r2SCAN + Landauer transport gives Ti impurity at the bcc W Σ5 (310)[001] symmetric tilt GB (substituting for W, 3.15 solute atoms per nm²) (remark: this method missed its lab check on pure metals' clean boundaries; the solute hardly binds there; the solute's site lies off the boundary plane; may not be converged) an increase in resistance-area product over the clean boundary of 0.14 fΩ m², a resistance-area product of 1.27 fΩ m², an electron reflection coefficient R (mean) of 52.5 % and an area-normalized Landauer conductance of 0.4132 ×10¹⁵ S/m².